{"formula": "gaseous GaF3(thf)", "case": "name: trifluoro(tetrahydrofuran)gallium", "xc": "G0W0@ωB97X-D3(BJ)//ωB97X-D3(BJ)", "remark": "not checked against measurements", "EB of occupied level 2 (numbered from the HOMO, degenerate levels grouped) [eV]": 13.4, "EB of occupied level 3 (numbered from the HOMO, degenerate levels grouped) [eV]": 13.6, "EB of occupied level 4 (numbered from the HOMO, degenerate levels grouped) [eV]": 13.7, "EB of occupied level 5 (numbered from the HOMO, degenerate levels grouped) [eV]": 13.8, "EB of occupied level 6 (numbered from the HOMO, degenerate levels grouped) [eV]": 14.0, "EB of occupied level 7 (numbered from the HOMO, degenerate levels grouped) [eV]": 14.9}
{"formula": "Ru(CH₃CH(CH₂)CH₃)Cl(CO)₃* → RuCl(CO)₃* + CH₃CH(CH₂)CH₃* on the Al/Ru-terminated RuAl(110) surface", "xc": "rev-vdW-DF2", "remark": "this method missed its lab check; a ligand is bound by another atom than usual; only an estimate, as no saddle converged", "forward barrier Ea,fwd, referenced to the adsorbed reactant [eV]": 1.74}
{"formula": "zirconium orthosilicate", "sg": "I4₁/amd", "case": "O-site vacancy, charge +1, spin 1/2, about Cs symmetry, nucleus: O with 1 Si at 1.66 Å and 2 Zr at 2.16 to 2.27 Å, 3.92 Å from the atom with the most spin", "xc": "DD-PBE0 on HSE06 geometries", "remark": "this charge is never the stable one", "¹⁷O isotropic hyperfine coupling constant [MHz]": -6.05, "A_dip(¹⁷O) (A∥ = A_iso + 2A_dip) [MHz]": -1.44, "spin-up minus spin-down electron count in the atom's Voronoi cell [electrons]": 0.029}
{"formula": "ruthenium monosilicide", "sg": "Pm3̄m", "case": "under uniaxial tension along [210], all other stress components relaxed", "xc": "r2SCAN", "remark": "past the first instability in r2SCAN", "tensile stress (true) at 21.2% extension [GPa]": 29.1, "tensile stress (true) at 22.5% extension [GPa]": 27.5}
{"formula": "amorphous ternary oxide containing indium and zinc in a mole ratio of 1 to 1", "case": "Zn atom (bonded to 4 O; 2.40 Å from the defect) at interstitial H (charge +1; as a hydroxyl; nearest metals In at 2.4 Å, Zn at 2.4 Å, In at 2.7 Å, Zn at 2.7 Å and In at 2.7 Å)", "xc": "HSE06 on r2SCAN geometries", "remark": "such values missed their lab check; a learned potential made the glass", "⁶⁷Zn NMR quadrupolar coupling parameter C_Q [MHz]": 18.4}
{"formula": "reaction Rh(CH2CHCH2)(CO)2* → Rh(CH2CHCH2)(CO)* + CO* on Si-terminated MnP-type RhSi(011) (axes b < a < c) precovered with 3.8 N(CH3)2 per nm²", "case": "periodic surface cell of 1.58 square nanometres", "xc": "harmonic transition-state theory on rev-vdW-DF2", "remark": "this method missed its lab check on clean surfaces' barriers; may be too fast, as any rise to the separated fragments isn't counted", "log10(kf/s⁻¹) at 200 °C": 4.3, "log10(kf/s⁻¹) at 300 °C": 5.9, "log10(kf/s⁻¹) at 400 °C": 7.0, "log10 of the reactive sticking coefficient at 300 °C, neglecting site blocking by the layer": 0.0}
{"formula": "interstitial H in amorphous In-Sn-O with an In/Sn atomic ratio of 5/1", "case": "H bound to a pair of In atoms at distances of 1.83 and 2.03 Å, q = -1, no O closer to H than the one at 2.29 Å", "xc": "r2SCAN", "remark": "a learned potential made the glass; this method's wavenumbers just missed their lab check", "highest harmonic wavenumber of H [1/cm]": 1459, "net atomic charge of H from Bader analysis [e]": -0.41}
{"formula": "vacant O site near the boundary between non-crystalline Y₂O₃ and non-crystalline SiO₂", "case": "distance to interface 1 = 3.0 Å, in a-SiO₂, Si coordination number 2", "xc": "r2SCAN", "remark": "one site in one model; a nearby site is lower; a lower state of another sort isn't counted; includes a wider rearrangement of the stack; not converged with the cell's size; the same calculation in HSE06 missed its lab check", "effective correlation energy U_eff at charge state +1 [eV]": -2.51}
{"formula": "Ni at the Mo(110)/TaN(0001) coincidence interface with Ta-terminated WC-type TaN", "case": "one solute atom per 1.05 nm², with TaN strained 1.4% and -0.7% to fit a 15:14 surface-cell match at 0.4° rotation", "xc": "RPBE", "remark": "the same calculation in r2SCAN missed its lab check; an idealized interface, with no sites tried inside the TaN", "change in ideal work of separation per segregant atom, Rice-Wang thermodynamic model, segregant on the TaN fracture surface (negative if embrittling) [eV]": -0.76}
{"formula": "CH₃CH₂I(ads) → CH₂CH₂I(ads) + H(ads) on Mo(110) at a Br precoverage of 5.3 nm⁻²", "case": "periodic surface cell of 1.12 square nanometres", "xc": "optB88-vdW//rev-vdW-DF2", "remark": "the same calculation in rev-vdW-DF2 missed its lab check on clean surfaces' barriers; the layer rearranges into a higher form than its reference, and a lower one may exist; the saddle is mainly another motion than the bond's breaking; further bonds break past the saddle", "forward barrier Ea,fwd, referenced to the adsorbed reactant [eV]": 0.26}
{"formula": "the aqueous equilibrium [Hf(OH)4(H2O)2] + C7H5NO4 ⇌ [Hf(C7H3NO4)(OH)2(H2O)2] + 2 H2O", "case": "ligand, in any protonation state: dipicolinate", "xc": "ωB97M-V/C-PCM//B3LYP-D4 with no outer waters", "remark": "not checked against measurements, and ωB97M-V/SMD's mean absolute error on binding constants is 9.3 log units", "log K at 25 °C": 19.2}
{"formula": "CCHCHCHC* dissociation into CHCHC* + CHC* on ScSi(010) with a mixed Sc/Si termination (c < a < b)", "xc": "harmonic transition-state theory on r2SCAN+rVV10//rev-vdW-DF2", "remark": "the same calculation in rev-vdW-DF2 missed its lab check on barriers; a much lower path may exist", "log10(kf/s⁻¹) at 200 °C": -4.3, "log10(kf/s⁻¹) at 300 °C": -1.2, "log10(kf/s⁻¹) at 400 °C": 1.0, "log₁₀(k_−1/s⁻¹), reverse step, per site with θ = 1 for each reacting adsorbate, T = 300 °C": 1.3}
{"formula": "Pd2Si", "sg": "P-62m", "case": "Ge migration by the vacancy mechanism, on Pd's site, paired with a vacancy of Pd", "xc": "r2SCAN", "remark": "not checked against measurements; activation energies built on it missed their lab check", "Em in the (001) plane [eV]": 1.16, "upper limit on the migration energy for diffusion in all three dimensions [eV]": 1.98, "highest saddle-point energy for solute jumps, relative to the most stable solute–vacancy pair [eV]": 1.06}
{"formula": "nitrogen-doped t-ZrO₂ (P42/nmc), anion-site dopant fraction 3.12%, compensating oxygen-vacancy fraction 1.56% of O sites", "case": "in-plane lattice fixed to that of the (001)-oriented polar phase under 0% biaxial strain, own lowest-energy orientation, Zr₃₂O₆₁N₂ supercell", "xc": "HSE06 on r2SCAN+rVV10 geometries", "remark": "not checked against measurements", "ΔE_HOMO relative to the polar Pca2_1 film, aligned at the anions [eV]": 0.22, "conduction-band offset relative to the polar Pca21 film (anion-aligned) [eV]": 0.49}
{"formula": "homogeneous gas reaction in which ScCl₃ and BBr₃ swap ligands to yield ScBrCl₂ and BBr₂Cl", "xc": "PBE0-D3(BJ)//ωB97X-D3(BJ)", "remark": "not checked against measurements", "molar reaction enthalpy ΔrH at T = 298 K [kJ/mol]": -12.0}
{"formula": "gallium(III) nitride", "case": "complex of Cd incorporated on the Ga sublattice and Mn incorporated on the Ga sublattice, charge -1, spin 2, about Cs symmetry, nucleus: Mn with 4 N at 1.87 to 2.01 Å, part of the defect and with the most spin", "xc": "HSE06", "remark": "transition-metal guests' couplings missed their lab check; the orbital term is left out, and may be large", "principal value of A(⁵⁵Mn) with the smallest absolute value [MHz]": -67.3, "manganese-55 hyperfine tensor eigenvalue with the second-largest absolute value [MHz]": -95.0, "⁵⁵Mn principal hyperfine coupling constant (largest in magnitude) [MHz]": -141, "core-polarization (CP) term of the ⁵⁵Mn isotropic HFCC [MHz]": -235}